Formula & Case & Theory & Ga 4s component of the MO emptied upon vertical ionization [%] & F 2p component of the MO emptied upon vertical ionization [%] & Ga 4p component of the MO emptied upon vertical ionization [%] & Vacated-MO fraction outside the free atoms' occupied AO shells (vertical ionization) [%] & Hole-orbital RMS radius (vertical ionisation) [Å] \\
\hline
gaseous GaF2 & name: gallium difluoride & ωB97M-V//ωB97X-D3(BJ) & 54 & 26 & 14 & 6 & 1.6 \\